Computed values

With rev-vdW-DF2, we obtain for A15 V3Ge a mean density of states in a window of roughly ±0.2 eV centred on EF of 1.571 states/eV per atom. With LDA, we obtain for Al1 As4 B3 (space group No. 25) a mean density of states in a window of roughly ±0.2 eV centred on EF of 0.051 states/eV per atom. With LDA, we obtain for Br3 I1 Pb4 Si1 (space group No. 215) (on the lattice of Ca4SiIBr3) (remark: doubtful) a mean density of states in a window of roughly ±0.2 eV centred on EF of 0.384 states/eV per atom. With PBE, we obtain for MnFe2CoB2 (space group Cm) (+1.6% biaxial strain in the (001) plane) a mean density of states in a window of roughly ±0.2 eV centred on EF of 0.793 states/eV per atom, a spin polarization near the Fermi level of -15.01 %, a largest local magnetic moment (spin contribution) of 2.007 Bohr magnetons, an energy relative to the unstrained structure of 6.705 meV/atom and a mean biaxial stress (tension positive) of 7.160 GPa. With PBEsol, we obtain for Ba3 N1 Na1 (space group No. 194) (-3% biaxial strain in the (10-10) plane, other dimensions held) a mean density of states in a window of roughly ±0.2 eV centred on EF of 0.739 states/eV per atom, an energy relative to the unstrained structure of 8.239 meV/atom and a mean biaxial stress (tension positive) of -1.062 GPa. With LDA, we obtain for In2 N1 Sb1 (space group No. 115) (remark: doubtful) a mean density of states in a window of roughly ±0.2 eV centred on EF of 0.393 states/eV per atom and a ⟨vF⟩ of 5.477 10⁵ m/s. With PBE, we obtain for a sheet of WVSSe3 (on the lattice of WMoSSe3) a mean density of states in a window of roughly ±0.2 eV centred on EF of 0.634 states/eV per atom. Calculations on S4 Sn3 Zn1 (space group No. 166) with TPSS yield a mean density of states in a window of roughly ±0.2 eV centred on EF of 0.039 states/eV per atom.